Calculated properties

Compound & Symmetry & System & Theory & Remark & Result \\
\hline
orthorhombic cesium dihydrogen arsenate & - & conduction electrons & HSE06+SOC & - & Seebeck coefficient at 600 K and a carrier concentration of 1e+18 cm⁻³ -492 μV/K; Seebeck coefficient at 600 K and a carrier concentration of 1e+19 cm⁻³ -296 μV/K; Seebeck coefficient at 600 K and a carrier concentration of 1e+20 cm⁻³ -123 μV/K \\
Ba2MgSe3 & No. 62 & - & r2SCAN and r2SCAN+rVV10 & - & ωLO,max 313 cm^-1 \\
LaOTeSe2 & No. 129 & - & r2SCAN & - & one-dimensional rms displacement of La atoms at 298 K 0.086 Å; one-dimensional rms displacement of O atoms at 298 K 0.092 Å; one-dimensional rms displacement of Te atoms at 298 K 0.099 Å; one-dimensional rms displacement of Se atoms at 298 K 0.109 Å \\
SrCo2Al9 & No. 191 & - & r2SCAN & - & Drude plasma energy 3.3 eV; root-mean-square Fermi velocity 0.75 ×10⁶ m/s; sum of the spin-up and spin-down DOS at the Fermi energy 0.13 per eV per atom; dimensionless electron–phonon coupling (EPC) strength λ 0.12; transport EPC parameter 0.13; median phonon energy weighted by α_tr²F(ω)/ω 28 meV \\
CaSnGeO5 & No. 15 & - & r2SCAN & without LO-TO splitting & top zone-centre optical mode 841 cm^-1 \\
CaMoO3 & No. 14 & - & HSE06 & - & ion-clamped dielectric constant 7.06; refr. index 2.66; birefringence 0.524; below-bandgap Fresnel reflectance 0.205; electronic polarizability 9.58 Å³ per formula unit \\
BaBOF3 & No. 14 & conduction electrons & HSE06+SOC & - & Seebeck coefficient at 900 K and a carrier concentration of 1e+18 cm⁻³ -575 μV/K; Seebeck coefficient at 900 K and a carrier concentration of 1e+19 cm⁻³ -379 μV/K; Seebeck coefficient at 900 K and a carrier concentration of 1e+20 cm⁻³ -200 μV/K; Seebeck coefficient at 900 K and a carrier concentration of 1e+21 cm⁻³ -103 μV/K \\
BaSr3Bi2O & No. 107 & calculated at 600 K & r2SCAN+rVV10 & - & median phonon mean free path for heat conduction 12 nm; median velocity of the phonons responsible for heat conduction 1.7 km s⁻¹; median heat-carrier lifetime 6.3 ps \\
YbCdGe & No. 189 & hole transport & r2SCAN+SOC & The undoped crystal's own electrons and holes change the coefficient by 10 μV/K or more up to 10²¹ per cm³ at 300 K, up to 10²¹ at 600 K and up to 10²¹ at 900 K, and the second set's often at heavier doping and lower temperature too. Those values, of which some even have their sign reversed, hang on the overlap, and on giving electrons and holes the same relaxation time. r2SCAN can close a real gap & Seebeck coefficient at 900 K and a carrier concentration of 1e+18 cm⁻³ -101 μV/K; Seebeck coefficient at 900 K and a carrier concentration of 1e+19 cm⁻³ -101 μV/K; Seebeck coefficient at 900 K and a carrier concentration of 1e+20 cm⁻³ -102 μV/K; Seebeck coefficient at 900 K and a carrier concentration of 1e+21 cm⁻³ -111 μV/K \\
BaBiO(AsO4) & P-1 & - & r2SCAN & - & Froehlich coupling parameter of the electron polaron 3.37; stabilisation energy of the electron polaron 162 meV; effective mass of the electron polaron 1.9 m₀; valence-band Fröhlich constant 5.62; mean energy of the longitudinal polar phonons 46 meV \\
α-tantalum hemicarbide & No. 164 & - & PBEsol+SOC & - & Drude plasma energy 2.5 eV; root-mean-square Fermi velocity 0.40 ×10⁶ m/s; electron–phonon coupling-weighted log-average phonon energy ħω_log 20 meV; α²F(ω)/ω-weighted RMS phonon energy 36 meV; electron-phonon coupling constant λ times mean square phonon energy 210 meV²; λ-weighted median phonon energy 18 meV \\
Ca2V2O7(O2) & No. 15 & - & r2SCAN & - & E_form -2.5 eV per atom \\
AgHg2BSe4 & I-4 & electrons & HSE06+SOC & - & Seebeck coefficient at 900 K and a carrier concentration of 1e+18 cm⁻³ -299 μV/K; Seebeck coefficient at 900 K and a carrier concentration of 1e+19 cm⁻³ -161 μV/K \\
itsiite (Ba2CaSi4B2O14) & - & conduction electrons & HSE06+SOC & - & Seebeck coefficient at 900 K and a carrier concentration of 1e+18 cm⁻³ -557 μV/K; Seebeck coefficient at 900 K and a carrier concentration of 1e+19 cm⁻³ -360 μV/K; Seebeck coefficient at 900 K and a carrier concentration of 1e+20 cm⁻³ -174 μV/K \\
Sc4SbN3 & No. 194 & - & r2SCAN & without LO-TO splitting & top zone-centre optical mode 562 cm^-1 \\
litharge (lead(II) oxide) & - & calculated at 300 K & r2SCAN+rVV10 & - & median heat-carrier speed in the most thermally conductive direction 1.6 km s⁻¹; median relaxation time of heat-carrying phonons along the highest-κ direction 15 ps \\
BiHfTaO6 & No. 163 & - & r2SCAN & - & ion-clamped dielectric constant 5.17; ionic contribution to the dielectric constant 97.3; refr. index 2.27; birefringence 0.087; below-bandgap Fresnel reflectance 0.151; electronic polarizability 17.2 Å³ per formula unit \\
Ag2BeGeSe4 & No. 82 & calculated at 300 K & r2SCAN & - & frequency at which the normalised accumulated lattice thermal conductivity for 100 nm crystallites reaches 50% 37 cm^-1; frequency at which the normalised accumulated lattice thermal conductivity for 100 nm crystallites reaches 90% 103 cm^-1 \\
Na2Ba2UO2S4 & No. 2 & calculated at 300 K & r2SCAN & - & third-order force as a percentage of the second-order force for classical thermal displacements 18; 100 × τ_4ph⁻¹/τ_total⁻¹ for heat-carrying modes 28; percentage of lattice thermal conductivity from wave-like tunnelling 21 \\
AlCr5Se8 & F-43m & at 300 K & r2SCAN & - & frequency at which the normalised accumulated lattice thermal conductivity for 100 nm crystallites reaches 50% 59 cm^-1; frequency at which the normalised accumulated lattice thermal conductivity for 100 nm crystallites reaches 90% 127 cm^-1 \\
Na3AgS2 & No. 72 & - & r2SCAN & - & one-dimensional rms displacement of Na atoms at 298 K 0.142 Å; one-dimensional rms displacement of Ag atoms at 298 K 0.174 Å; one-dimensional rms displacement of S atoms at 298 K 0.121 Å \\
YWB4 & No. 55 & hole transport & r2SCAN+SOC & The undoped crystal's own electrons and holes change the coefficient by 10 μV/K or more up to 10¹⁸ per cm³ at 300 K, up to 10¹⁹ at 600 K and up to 10²⁰ at 900 K, and the second set's often at heavier doping and lower temperature too. Those values, of which some even have their sign reversed, hang on the gap, and on giving electrons and holes the same relaxation time. r2SCAN usually makes a gap too narrow. HSE06 gives these bands a gap of 0.44 eV & Seebeck coefficient at 900 K and a carrier concentration of 1e+18 cm⁻³ -65 μV/K; Seebeck coefficient at 900 K and a carrier concentration of 1e+19 cm⁻³ -43 μV/K; Seebeck coefficient at 900 K and a carrier concentration of 1e+20 cm⁻³ 126 μV/K; Seebeck coefficient at 900 K and a carrier concentration of 1e+21 cm⁻³ 142 μV/K \\
MgAl2GeN4 & No. 121 & conduction electrons & HSE06+SOC & - & Seebeck coefficient at 900 K and a carrier concentration of 1e+18 cm⁻³ -625 μV/K; Seebeck coefficient at 900 K and a carrier concentration of 1e+19 cm⁻³ -428 μV/K; Seebeck coefficient at 900 K and a carrier concentration of 1e+20 cm⁻³ -238 μV/K; Seebeck coefficient at 900 K and a carrier concentration of 1e+21 cm⁻³ -87 μV/K \\
SrAg2TiF8 & No. 10 & - & r2SCAN & - & average on-site force constant of Ag 60 N/m; average on-site force constant of Sr 96 N/m; average on-site force constant of Ti 456 N/m; average on-site force constant of F 106 N/m \\